Within ωB97M-V/SMD//B3LYP-D4 with no outer waters, [In(NH3)3(H2O)3]³⁺(aq) (octahedral coordination, spin singlet) is found to have a q_IAO(In) of 1.68 e, an average IAO charge per NH3 ligand of 0.26 e, an IAO group charge averaged over the water ligands of 0.18 e and an intrinsic atomic orbital (IAO) charge of the most positive hydrogen of 0.441 e. Within DFT-PBEsol, polar orthorhombic (Pca21) ZrO2 with Y on 12.5% of the cation sites and Ta on 12.5% of the cation sites (stress-free, one quasi-random Zr24Y4Ta4O64 cell) (remark: not checked against measurements) is found to have an arithmetic mean of the Voigt and Reuss bulk moduli of 195 GPa and a shear modulus G (VRH) of 98 GPa. Within HISS + one-dimensional multiphonon theory with HSE06 coupling, a Zn monovacancy (V_{Zn}) in wurtzite zinc oxide (P6_3mc) (spin state with total moment 3 μB for defect charge +1 and 2 μB for defect charge 0) (remark: from an extrapolated curve; other routes probably dominate; such values missed their lab check badly, and real capture can be far faster) is found to have an electron-capture cross section of the +1 charge state at 300 K, direct multiphonon process of 5.1e-21 cm². the gas-phase dissociation TaO(OMe)2 → TaO(OMe) + OCH3 was studied in CCSD(T)//ωB97X-D3(BJ) (remark: not checked against measurements), where its energy required to break the bond at T = 0 K equals 4.96 eV. the gas-phase reaction C6H5NH2 + cyclo[OSiH2OSiH2] → C6H5NHSiH2OSiH2OH (second reactant: a molecular model of a siloxane ring of two Si; surface modeled: silica) was studied in ωB97M-V//ωB97X-D3(BJ) (remark: not checked against measurements), where its ΔH_rxn at 298 K equals -96.2 kJ mol⁻¹, its ΔGr at 1 bar and 100 °C equals -41.6 kJ mol⁻¹, its ΔGr at 1 bar and 200 °C equals -25.7 kJ mol⁻¹, its ΔGr at 1 bar and 300 °C equals -9.9 kJ mol⁻¹ and its ΔGr at 1 bar and 400 °C equals 5.8 kJ mol⁻¹. Within DFT-PBEsol, the open step along [11-2] on the N-terminated (111) surface of titanium nitride (TiN) (Fm-3m) (unreconstructed, one layer high, from the vicinal (375) surface with terraces 7.4 Å wide, second lowest-energy edge termination in PBEsol at midway chemical potentials, whose least coordinated atom is N with 2 neighbours, stoichiometric) (remark: such dipoles came out smaller than the few measured ones) is found to have a dipole moment per step-edge period μ_step (positive for a work function decrease) of 0.754 D. Within r2SCAN+rVV10, MeOH adsorbed on amorphous Al2O3 with 7.2 F per nm² (coverage 0.90 per nm², intact) (remark: one small patch, and a learned potential made the glass; the surface is metastable, as it has a lower form) is found to have a min. d(O–Al), adsorbate O to surface Al of 1.93 Å, a largest change in C-O bond length on adsorption of 0.043 Å, a largest change in C-H bond length on adsorption of -0.010 Å and a largest change in O-H bond length on adsorption of 0.004 Å. Within r2SCAN + transition-state theory with r2SCAN vibrations, interstitial Al (Al_{i}) in Al8Mo3 (C2/m) (β = 101°) (remark: this method missed its lab check on diffusion in compounds; the path runs obliquely to this direction) is found to have a lg D of the migrating defect in the [001] direction (c axis), D in cm² s⁻¹, 300 °C of -14.1. A C atom (bonded to 3 H and In; C-In 2.16 Å) of intact adsorbed InMe3 on OH-terminated amorphous SiO2 (4.1 OH nm⁻²) (adsorption density 0.69 nm⁻²) was studied in r2SCAN ΔSCF on r2SCAN+rVV10 geometries (remark: its lab check passed, but had no case like this; one small patch, and a learned potential made the glass; the surface is metastable, as it has a lower form), where its EB(C 1s) (adsorbate-free surface E_vac = 0, calibrated to one experimental line) equals 288.65 eV. Within harmonic transition-state theory on rev-vdW-DF2, the reaction RhO(Cp)* → Rh(Cp)* + O* on Rh(211) (remark: this method missed its lab check on barriers; a bond is so stretched that an adsorbate may be little more than its pieces; the barrier may be far too high, as the path may not begin at the reactant's lowest pose) is found to have a log10 of the forward rate coefficient in s⁻¹ at 200 °C of 7.1, a log10 of the forward rate coefficient in s⁻¹ at 300 °C of 8.2 and a log10 of the forward rate coefficient in s⁻¹ at 400 °C of 8.9. Within r2SCAN+rVV10, the reaction O-H* + HfCl4 → O-HfCl3* + HCl at a full inhibitor layer of butanethiol (bound by BuSH + OH* → C4H9S* + H2O; 2.7 per nm²) on amorphous TiO2 with 4.1 OH per nm² (1.46 nm² cell) (remark: not checked against measurements; one patch of a glass that a learned potential made) is found to have a reaction energy with the products still adsorbed, referenced to the separated reactants of -1.02 eV and an E(separated products) − E(separated reactants) of -0.47 eV. Within PBEsol on rescaled r2SCAN geometries, a substrate-free layer, 0.54 nm thick, parallel to the (010) plane of titanium monosilicide (TiSi) (Pnma) (3 ML, T = 300 K, I ∥ [001]) (remark: not checked against measurements) is found to have a width-normalised ballistic conductance for a chemical potential shift of -0.2 eV of 3.22 G₀/nm, a width-normalised ballistic conductance for a chemical potential shift of -0.1 eV of 2.60 G₀/nm, a width-normalised ballistic conductance for a chemical potential shift of +0.1 eV of 2.77 G₀/nm and a width-normalised ballistic conductance for a chemical potential shift of +0.2 eV of 1.69 G₀/nm. Within r2SCAN on r2SCAN+rVV10 geometries, a free-standing (100) film of 7 cation layers cut from body-centred tetragonal (P42/mnm) GaN (indices based on a 5.5 × 5.5 × 3.2 Å unit cell, bare surfaces) (remark: not checked against measurements) is found to have a surface energy σ (mean of both faces) of 1.3 J/m^2, an E − E_bulk(wurtzite, P63mc) of 314.3 meV per cation, an energy of the crystal that it was cut from relative to the bulk wurtzite (P63mc) phase of 112.8 meV per cation and a magnitude of the vacuum potential step across the slab of 0.00 eV. Within RPBE, a 4-atom Ti cluster on Co(0001) (remark: the same calculation in r2SCAN+rVV10 missed its lab check; reactions weren't searched for, so a lower one may exist) is found to have a ΔE (surface-bond-breaking vs lowest-energy intact configuration) of 0.02 eV. Within transition-state theory on ωB97M(2)//PBE0-D3(BJ), the gas-phase reaction SbH2(iBu) → SbH + isobutane (remark: not checked against measurements; the products need a change of spin) is found to have a log10[k∞(200 °C)/s⁻¹] of -6.7, a log10[k∞(300 °C)/s⁻¹] of -3.2 and a log10[k∞(400 °C)/s⁻¹] of -0.8. Within B2GP-PLYP-D3(BJ)//ωB97X-D3(BJ), the gas-phase ion-pair formation e⁻ + NiHCl → NiH⁺ + Cl⁻ + e⁻ (remark: not checked against measurements) is found to have a minimum energy thermochemically required for the reaction at 0 K of 8.40 eV. The reaction Ge2H6(g) → GeH3* + GeH3* (dissociative adsorption; the two halves go to facing atoms of two dimer rows) at whichever two nearby dimer atoms give the lowest path (bare Ge and bare Ge) on clean Si(001)-2×1 capped by two atomic layers of Ge (2.36 nm² simulation cell) was studied in r2SCAN+rVV10, where its Ge-Ge distance at the transition state (a bond that the reaction forms, shorter of two) equals 2.72 Å, its Ge-Ge distance at the transition state (a bond that the reaction forms, longer of two) equals 2.89 Å, its R(Ge-Ge) in the transition-state geometry, bond broken equals 2.68 Å and its lower bound on the TS imaginary frequency equals 116 cm^-1. the gas-phase ion-pair formation e⁻ + GeCl3(StBu) → GeCl3⁻ + StBu⁺ (rearranged) + e⁻ was studied in ωB97M-V//ωB97X-D3(BJ) (remark: not checked against measurements), where its minimum energy thermochemically required for the reaction at 0 K equals 5.51 eV. Within DFT (r2SCAN), Pt incorporated on the Hf sublattice (Pt_{Hf}) in HZO (HfZrO4) (Pc) (total magnetic moment 0 μB for q = -2 and 1 μB for q = -3, metastable configuration at q = -2) (remark: it has rearranged away from the named sites; one charge is never the lowest (negative U); the carrier changes its orbital on the way; from an extrapolated curve; such barriers missed their lab check, and real ones can be far lower) is found to have a classical barrier for electron capture at charge state -2 (configuration-coordinate diagram) of 0.03 eV. Within r2SCAN on r2SCAN+rVV10 geometries, a freestanding (-101)-oriented monoclinic ZrO2 (P21/c) thin film with a thickness of 8 cation layers (35 Å² surface cell, 1 NH3 added to each of the top and bottom faces) (remark: not checked against measurements; sensitive to the arrangement of H) is found to have a magnitude of the vacuum potential step across the slab of 0.01 eV. Within B3LYP-D4/C-PCM with no outer waters, aqueous [Au(C2O4)(OH)]²⁻ (linear, singlet, ligand bound by 1 carboxyl O; ligand, in any protonation state: oxalate) is found to have an Au–O(carboxyl) distance of 2.057 Å and an Au–OH distance of 2.012 Å. Within ωB97X-D3(BJ), gaseous ZrCl3(dmp) (name: trichloro(3-dimethylaminopropyl)zirconium) is found to have a Hirshfeld atomic charge of Zr of 0.56 e, a minimum Hirshfeld charge on a single Cl atom of -0.23 e, a maximum Cl partial atomic charge (Hirshfeld) of -0.21 e and a Hirshfeld charge on the 3-dimethylaminopropyl ligand of 0.09 e. thermal ALD of RuSi on Ru/Si-terminated CsCl-type RuSi(110) from Ru(acac)2(CO)2, then SiH4, then H2 (doses: 10 Pa for 2 s then 100 Pa for 10 s then 100 Pa for 10 s, with 5 s purges, acac: acetylacetonate) was studied in a mean-field microkinetic model on rev-vdW-DF2 (worse than guessing on published processes) (remark: this model missed its lab check; the model has no sink for the precursor's carbon, so any that stays limits growth; saturation is unsure, as dense layers rebuild the surface; self-limited growth, off the film's composition), where its net Ru deposition per ALD cycle at 400 °C equals 0.40 atoms/nm² and its net Si deposition per ALD cycle at 400 °C equals 0.59 atoms/nm². Within rev-vdW-DF2//PBE0-D3(BJ), the gas-phase reaction cyclo[C(CH(CH3)2)CH2CH2C(CH3)CHCH] → cyclo[C(C(CH2)(CH3))CH2CH2C(CH3)CHCH] + H2 (remark: not checked against measurements) is found to have an enthalpy of reaction at 298 K of 89.0 kJ mol⁻¹.